Calculated properties

With a mean-field microkinetic model on optB88-vdW//rev-vdW-DF2 (worse than guessing on published processes), we obtain for deposition of molybdenum on Mo(111) by thermal ALD cycles of MoO2(CH3COCHCOCH3)2/SiH4 (doses: 10 Pa for 2 s then 100 Pa for 10 s, with 5 s purges, acac: acetylacetonate) (remark: this model missed its lab check; the precursor already loosens a ligand as it lands; the model has no sink for the precursor's carbon, so any that stays limits growth; no growth of Mo, with solid SiO2 favoured; that may be false, as this functional puts deposition too far uphill) a net Mo growth per cycle (100 °C) of 0.00 atoms/nm² and a net Mo growth per cycle (200 °C) of 0.00 atoms/nm².